compound	functional	result
SiHMe(N1CCC1)2, 150 °C	B3LYP-D3(BJ)	reaction energy (oxide surface) -0.73 eV
Ge(iPr)Cl2(NMe2), 200 °C	PySCF (B3LYP, small basis)	reaction energy (oxide surface) -0.36 eV; common logarithm of the selectivity for the oxide surface 4.16; log₁₀ of the exposure needed for conformal coating of the hole (Pa·s) 4.77; common logarithm of the covered fraction of the less reactive surface -3.68
BCl3 in a process run at 250 °C	B3LYP-D3(BJ)	reaction energy (oxide surface) -0.72 eV
CH3B(SCH3)2 (T = 350 °C)	B3LYP-D3(BJ)	reaction energy (oxide surface) -0.56 eV
GeH(OiPr)3, 200 °C	our DFT code (PBE-D3)	reaction energy (oxide surface) -0.18 eV; common logarithm of the selectivity for the oxide surface 1.33; log₁₀ of the exposure needed for conformal coating of the hole (Pa·s) 5.62; common logarithm of the covered fraction of the less reactive surface -0.88
BMeCl(OCH2CF3), 375 °C	PySCF (B3LYP, small basis)	reaction energy (oxide surface) -0.35 eV; common logarithm of the selectivity for the oxide surface -3.24; log₁₀ of the exposure needed for conformal coating of the hole (Pa·s) 3.58; common logarithm of the covered fraction of the less reactive surface -2.75
(CH3)2BCl (T = 100 °C)	our DFT code (PBE-D3)	reaction energy (oxide surface) -0.37 eV; common logarithm of the selectivity for the oxide surface -3.60; log₁₀ of the exposure needed for conformal coating of the hole (Pa·s) 1.38